DFT results

We ran CAM-B3LYP on chalcopyrite-type CuPN₂ (-2.4% (110) biaxial strain) and found that its computed energy band gap is 6.50 eV.
When scandia (space group No. 194) is calculated with DD-PBE0, the computed energy band gap is 5.33 eV. In experiments on Sc2O3 (Ia-3), the band gap is 5.7 eV.
We ran PBEsol on ZnN₆ (space group No. 5) and found that its lowest Γ-point phonon frequency excluding acoustic modes (imaginary reported as negative) is 54.26 cm⁻¹, its mean clamped-ion dielectric constant is 3.071 and its orientationally averaged refractive index in the long-wavelength limit is 1.752.
When In₄Ru₃FeSc₄ (space group No. 44) is calculated with PBEsol, the volume per atom is 17.4 Å^3/atom.
When BiNiLa (space group No. 194) is calculated with PBEsol, the lowest Γ-point phonon frequency excluding acoustic modes (imaginary reported as negative) is -67.28 cm⁻¹.
When LiIrSe2 (space group P-3m1) is calculated with SevenNet-l3i5 (machine-learned potential), the lowest Γ-point phonon frequency excluding acoustic modes (imaginary reported as negative) is 103.7 cm⁻¹.
When Hg₄S₂SeTe (space group No. 8) is calculated with Stillinger-Weber (force field), the K_0 is 56 GPa.
We ran PBEsol on MgSiAsP (space group No. 24) and found that its formation energy is -0.35 eV atom⁻¹.
When In2Ga3AsP4 (space group Imm2) is calculated with PET-OMat-S (machine-learned potential) (remark: without LO-TO splitting), the ω_max(Γ) is 347 cm⁻¹.
We ran OFR2 on Ga₂Ru₃Mn (space group No. 164) and found that its computed energy band gap is 0.00 eV.
When BiCd₃I₃ (space group No. 6) is calculated with PET-OMat-S (machine-learned potential), the polycrystalline shear modulus in the Voigt-Reuss-Hill approximation is 4.48 GPa, the Young's modulus (Voigt–Reuss–Hill average) is 11.57 GPa, the ν_VRH is 0.291, the longitudinal sound speed in the polycrystalline material is 1.774 km s⁻¹, the transverse wave speed c_T in a polycrystalline solid is 0.963 km s⁻¹ and the Debye temperature derived from elastic moduli is 89.59 K.
We ran HSE06 on V₃B₄ (space group No. 71) (+2% axial strain in the [100] direction) and found that its density of states within about 0.2 eV of the Fermi energy is 0.296 states/eV per atom, its strain-induced change in total energy is 6.553 meV/atom and its uniaxial stress σ (positive in tension) is 12.71 GPa.
We ran PET-OMat-S+D3(BJ) (machine-learned potential) on In₄PAsSb₂ (space group No. 25) (+1% (001) biaxial strain) (remark: without LO-TO splitting) and found that its ω_max(Γ) is 274 cm⁻¹.
We ran LDA on Pd₂Ta (space group No. 71) (+2.4% (001) biaxial strain) and found that its avg. Fermi velocity v_F is 5.211 10⁵ m/s, its strain-induced change in total energy is 21.78 meV/atom and its half-trace of the in-plane stress tensor (compression negative) is 9.573 GPa.
When AgGa4AlS8 (space group P-42m) is calculated with SevenNet-l3i5+D3(BJ) (machine-learned potential), the elastic stiffness coefficient c44 is 22.55 GPa, the ν_VRH is 0.283, the longitudinal sound speed in the polycrystalline material is 4.319 km s⁻¹, the transverse wave speed c_T in a polycrystalline solid is 2.374 km s⁻¹ and the Debye temperature derived from elastic moduli is 285.5 K.
We ran BEEF-vdW on SrLi2O2 (space group I41/amd) and found that its polycrystalline shear modulus in the Voigt-Reuss-Hill approximation is 37.49 GPa, its Young's modulus (Voigt–Reuss–Hill average) is 93.98 GPa, its elastic stiffness coefficient c11 is 103.1 GPa, its elastic stiffness coefficient c12 is 20.25 GPa and its elastic stiffness coefficient c13 is 49.57 GPa.
When RhRbNa₂Cl₆ (space group No. 146) is calculated with r2SCAN, the volume per atom is 27.1 Å^3/atom.
We ran HSE06 on Pd₃Zn₆Ir₂Ru (space group No. 65) and found that its computed energy band gap is 0.00 eV.
When CuPd₂Fe (space group No. 123) (+0.75% axial strain in the [001] direction) is calculated with EAM (force field) (remark: without LO-TO splitting), the ω_max(Γ) is 244 cm⁻¹.
We ran r2SCAN on ordered Ge₀.₅Si₃.₅C (space group No. 160) (P = 6 GPa) and found that its volume per atom is 15.6 Å^3/atom.
We ran HSE06 on Li4TeSeS4 (space group C2/m) and found that its computed direct band gap is 2.079 eV.
When PtCu3 (space group Pm-3m) (-1.2% biaxial strain in the (001) plane) is calculated with SevenNet-0 (machine-learned potential), the volume per atom is 12.7 Å^3/atom.
When ordered Ge₀.₅Si₁.₅C₃ (space group No. 8) (P = 10 GPa) is calculated with PET-OMat-S (machine-learned potential), the lowest Γ-point phonon frequency excluding acoustic modes (imaginary reported as negative) is 150.2 cm⁻¹.
When HfTaNb (space group Imma) is calculated with PET-MAD-S 1.6 (machine-learned potential), the K_0 is 124 GPa.